Calculated properties

Formula & Space group & System & Method & Total spin-up minus spin-down population of the Mg atoms [electrons] & Total spin-up minus spin-down population of the N atoms [electrons] & Total spin-up minus spin-down population of the O atoms [electrons] & Total spin-up minus spin-down population of the Si atoms [electrons] \\
\hline
alpha-quartz SiO2 & P3221 & Mg on Si's site next to N on O's site, charge +1, spin 1, about C1 symmetry & PBEsol on HSE06 geometries & 0.00 & 1.28 & 0.64 & 0.08 \\